## Hg3Cd3S2Se4 (space group No. 1)
HSE06 results
remark: doubtful: it includes the strain energy of another functional's geometry
ΔH_mix relative to Cd3SSe2 (Cc) and Hg3SSe2 (Cc): -1.135 meV per atom